Simulation summary

Compound & Space group & Method & Remark & Mean electron mass [m_e] \\
\hline
B$_3$N$_2$P & R32, #155 & GFN1-xTB (tight binding) & doubtful & 1.31 \\
Rb$_2$SBr$_4$I$_2$ & C2/m, #12 & optB88-vdW & doubtful & 0.25 \\